Computed values

Q: What does r²SCAN+rVV10 give for a neutral sulfur antisite on the tellurium site in Mo2SSe2Te (R3m, rhombohedral) (24-site supercell, all Δμ = 0 relative to the elemental phases)?
A: The formation energy is -1.44 eV.

Task: estimate the LDA result for a neutral Al vacancy (next to 8 Al, 3 Nb and 1 Ti) in TiNbWAl9 (Cm) (36-atom cell, from the pure elements) (remark: doubtful: it includes the strain energy of another functional's geometry).
Answer: formation energy 2.56 eV

Task: estimate the PBEsol result for a neutral Au vacancy in AuCu2Sn3 (P63/mmc) (36-atom cell, from the pure elements).
Answer: formation energy 1.06 eV

Task: estimate the PBEsol result for a neutral cobalt antisite on the nickel site (13-fold site) in Al3Ni2Co4Ti3 (P4mm, tetragonal) (48-site supercell, all Δμ = 0 relative to the elemental phases).
Answer: formation energy -0.11 eV

Q: What does LDA give for a neutral chromium antisite on the hafnium site in Cr4ZrHf (F-43m, cubic) (24-site supercell, all Δμ = 0 relative to the elemental phases) (remark: doubtful: it includes the strain energy of another functional's geometry)?
A: The formation energy is 2.18 eV.

Q: What does LDA give for a neutral silicon antisite on the phosphorus site in La6SiP2S3 (C2/m, monoclinic) (36-site supercell, all Δμ = 0 relative to the elemental phases) (remark: doubtful: it includes the strain energy of another functional's geometry)?
A: The formation energy is 2.06 eV.

Task: estimate the PET-OMAD-S (machine-learned potential) result for neutral interstitial selenium in Ti5NaSe8 (C2/m, monoclinic) (28-site supercell, all Δμ = 0 relative to the elemental phases).
Answer: formation energy 1.31 eV

Task: estimate the r²SCAN result for a neutral thallium antisite on the cesium site in TlMgCsF4 (I4mm, tetragonal) (35-site supercell, all Δμ = 0 relative to the elemental phases).
Answer: formation energy 2.16 eV

Task: estimate the PBEsol result for a neutral tin antisite on the germanium site (next to 3 Si and 1 Sn) in Sn2Si4C3Ge3 (P1, triclinic) (24-site supercell, all Δμ = 0 relative to the elemental phases).
Answer: formation energy 0.92 eV

Task: estimate the HSE06 result for a neutral copper antisite on the silicon site in CuBa2GeSi2 (Fmmm, orthorhombic) (24-site supercell, all Δμ = 0 relative to the elemental phases) (remark: doubtful: it includes the strain energy of another functional's geometry).
Answer: formation energy 1.45 eV

Task: estimate the PBEsol result for a neutral gold vacancy in Cu4AuZr (F-43m, cubic) (24-site supercell, all Δμ = 0 relative to the elemental phases).
Answer: formation energy 2.89 eV

Q: What does PBEsol give for a neutral Nb vacancy (site 6 of 6) in TaNb14Ir (Cmmm) (32-atom cell, from the pure elements)?
A: The formation energy is 3.20 eV.